Simulation summary

r2SCAN ΔSCF on r2SCAN+rVV10 geometries gives a C atom (in C8H17FeN2; bonded to 2 N and C) of the adsorbed product of the step O-H* + Fe(iPr-amd)2 → O-Fe(iPr-amd)* + HiPr-amd (iPr-amd = N,N'-diisopropylacetamidinato) on hydroxylated α-cristobalite SiO2(101) (single silanols, 4.9 OH/nm²) (coverage = 0.61/nm2) (remark: not checked against measurements; the product may have lower forms; less sure, as electrons probably drifted into a level that the hole pulls down) a carbon 1s core-electron binding energy shift (ΔCEBE) from C bonded to 4 H in gaseous CH4 of 0.95 eV and a final-state term of ΔBE(C 1s) vs. gas-phase CH4 (reference C bonded to 4 H) of -2.38 eV.